Computed values

trigonal NiPdCo (P3m1, No. 156), gold replacing palladium (site 1 of 4), dopant: Au, 25% by DFT-LDA (remark: doubtful) → net spin moment of the cell 10.15 μB
scheelite VScO4, manganese replacing vanadium, 1/4 substitution by PBEsol+U → net spin moment of the cell 1.999 μB, largest spin moment on one atom 1.985 μB
orthorhombic Pd3MgO6 (Cmmm, No. 65), lithium replacing magnesium, 1/4 substitution by DFT (PBEsol) (remark: doubtful) → net spin moment of the cell 0.133 μB, largest spin moment on one atom 0.015 μB
zinc-blende ZnS (F-43m), Re substituting for Zn, 25% Re by DFT (PBEsol) (remark: doubtful: the moment doesn't fit the electron count, so bands are partly filled on this k-mesh) → net spin moment of the cell 0.759 μB, largest spin moment on one atom 0.321 μB
RbIn5S8 (C2/m), P substituting for S (site 4 of 4), 1 in 16 by r2SCAN meta-GGA → net spin moment of the cell 1 μB, largest spin moment on one atom 0.416 μB
rhombohedral TiZnF6 (R-3, No. 148), gallium replacing zinc, 1/4 substitution by r2SCAN meta-GGA → net spin moment of the cell 1 μB, largest spin moment on one atom 0.266 μB
cubic GaRbFr2F6 (Fm-3m, No. 225), neutral francium vacancy, 30 atoms per supercell by r2SCAN meta-GGA → net spin moment of the cell 1 μB, largest spin moment on one atom 0.102 μB
CuC3NH4I, neutral N-on-C antisite (next to 1 H) in a sheet, 40-atom cell by r2SCAN meta-GGA → net spin moment of the cell 1 μB, largest spin moment on one atom 0.229 μB
CsCl-type CoSi (Pm-3m, No. 221), palladium replacing cobalt, 1/16 substitution by N12 (remark: doubtful) → net spin moment of the cell 6.445 μB
CaZrTi2O7 (C2), F substituting for O (site 3 of 4), 1 in 21 by DFT (PBEsol) → net spin moment of the cell 1 μB, largest spin moment on one atom 0.360 μB
ZnBi2MnO6 (R3), neutral O vacancy (3-fold site), 30-atom cell by DFT (PBEsol) → net spin moment of the cell 9 μB, largest spin moment on one atom 2.847 μB
Ga2AlBP4 (P3m1), neutral P-on-Al antisite, 32-atom cell by DFT-LDA (remark: doubtful) → net spin moment of the cell 0.000 μB
CaTi2O4-type Fe3O4, arsenic replacing oxygen (site 2 of 3), 1/24 substitution by HISS (remark: doubtful: the cells may differ in a second way, such as a distortion that only some of them made, so their differences needn't come from the stated change) → net spin moment of the cell 1 μB
Co2TeO3Cl2, nitrogen replacing oxygen (site 2 of 2) in a sheet, 1/12 substitution by r2SCAN meta-GGA → net spin moment of the cell 23 μB, largest spin moment on one atom 2.623 μB
rhombohedral InF3 (R-3c, No. 167), lead replacing indium, biaxial ε∥ = -1.5% on (0001), doping level 1/8 by DFT (PBEsol) → net spin moment of the cell 1 μB, largest spin moment on one atom 0.173 μB
double perovskite TaAlSr2O6 (Fm-3m, No. 225), indium replacing tantalum, 1/4 substitution by DFT (PBEsol) (remark: doubtful: the moment doesn't fit the electron count, so bands are partly filled on this k-mesh) → net spin moment of the cell 1.231 μB, largest spin moment on one atom 0.077 μB
tetragonal V2SiO5 (I4_1/amd, No. 141), germanium replacing silicon, 1/4 substitution by MS0 → net spin moment of the cell 16 μB, largest spin moment on one atom 1.880 μB
trigonal YLa5O9 (P31m, No. 157), strontium replacing lanthanum (7-fold site), 1/10 substitution by DFT-LDA → net spin moment of the cell 0.918 μB, largest spin moment on one atom 0.078 μB
β-NaFeO2-type MgSiN2, antimony replacing magnesium, dopant: Sb, 12.5% by DFT-LDA → net spin moment of the cell 1 μB, largest spin moment on one atom 0.724 μB
orthorhombic MnLiO2 (Fddd, No. 70), cadmium replacing lithium, 1/8 substitution by r2SCAN meta-GGA → net spin moment of the cell 1 μB, largest spin moment on one atom 4.254 μB
rhombohedral Sn2Ge3SiN8 (R3m, No. 160), neutral tin vacancy (4-fold site), 28 atoms per supercell by r2SCAN meta-GGA → net spin moment of the cell 4 μB, largest spin moment on one atom 0.688 μB
Cs2NaAsBr6 (Fm-3m), neutral Br interstitial, 30-atom cell by r2SCAN meta-GGA → net spin moment of the cell 1 μB, largest spin moment on one atom 0.455 μB
Ti2VO6 (P42/mnm), neutral H interstitial, 36-atom cell by GAM → net spin moment of the cell 5 μB, largest spin moment on one atom 1.160 μB
TiS2 (I4/m), neutral S vacancy (site 2 of 2), 36-atom cell by r2SCAN meta-GGA (remark: doubtful: the moment doesn't fit the electron count, so bands are partly filled on this k-mesh) → net spin moment of the cell 1.333 μB, largest spin moment on one atom 0.402 μB
rhombohedral Mn2GaLiO6 (R3, No. 146), nitrogen replacing oxygen (site 1 of 2), dopant: N, 16.7% by r2SCAN meta-GGA (remark: doubtful) → net spin moment of the cell 5 μB, largest spin moment on one atom 2.628 μB
tetragonal In3Sc2YN6 (P4/mmm, No. 123), neutral yttrium vacancy, 48 atoms per supercell by r2SCAN meta-GGA → net spin moment of the cell 3 μB, largest spin moment on one atom 0.403 μB
ZrS2, vanadium replacing zirconium in a sheet, dopant: V, 11.1% by HSE06 hybrid DFT → net spin moment of the cell 1 μB, largest spin moment on one atom 1.004 μB
L12 FeNi3 (Pm-3m, No. 221), germanium replacing nickel, 1/24 substitution by WC (remark: doubtful) → net spin moment of the cell 37.77 μB
GeSe, aluminum replacing germanium in a sheet, dopant: Al, 11.1% by HSE06 hybrid DFT (remark: doubtful) → net spin moment of the cell 1 μB
monoclinic Ti2LaKO6 (C2/m, No. 12), fluorine replacing oxygen (4-fold site), 1/18 substitution by DFT (PBEsol) → net spin moment of the cell 1 μB, largest spin moment on one atom 0.210 μB
L12 PtNi3 (Pm-3m) by r2SCAN meta-GGA → net spin moment of the cell 22.84 μB, largest spin moment on one atom 0.879 μB
MgSiO3 ilmenite, tungsten replacing magnesium, 1/14 substitution by DFT (PBEsol) → net spin moment of the cell 2 μB